## Heusler Co2FeGe (Fm-3m), neutral Co vacancy
DFT (r2SCAN) results
change of the net moment by a vacancy: -3 μB

## ordered CuIn₀.₅Ga₀.₅Te₂ (#82), neutral Te monovacancy
hybrid DFT (HSE06) results
change of the net moment by a vacancy: 0.00 μB

## Er1 Fe2 Si2 (#139), neutral Fe monovacancy
DFT (r2SCAN) results
remark: 4f moments left out
change of the net moment by a vacancy: -3.04 μB

## ordered ZnSn₀.₅Si₀.₅N₂ (#31), neutral N monovacancy
r2SCAN+rVV10 results
remark: unsure
change of the net moment by a vacancy: 0.00 μB

## Ag2 Ge1 S4 Sr1 (#23), neutral S monovacancy
DFT (r2SCAN) results
change of the net moment by a vacancy: 0.00 μB

## Cd1 Cu2 Se2 Si1 Te2 (#5), neutral Se monovacancy
r2SCAN+rVV10 results
change of the net moment by a vacancy: 0.00 μB

## ThTi2O6 (C2/c), neutral Ti vacancy
DFT (r2SCAN) results
change of the net moment by a vacancy: 2 μB

## Mg4 N4 Ti1 (#2), neutral N monovacancy
DFT (r2SCAN) results
change of the net moment by a vacancy: 1 μB

## Nd2Rh4In3 (Cmce), neutral In vacancy
DFT (r2SCAN) results
remark: 4f moments left out
change of the net moment by a vacancy: 0.00 μB

## defect chalcopyrite zinc gallium telluride (#82), neutral Zn monovacancy
DFT (r2SCAN) results
change of the net moment by a vacancy: 0.00 μB

## Cu2MgGeSe4 (I-42m), neutral Cu vacancy
DFT (r2SCAN) results
change of the net moment by a vacancy: 0.00 μB

## In2SnTe (R3m), neutral Te vacancy
r2SCAN+rVV10 results
change of the net moment by a vacancy: 0.00 μB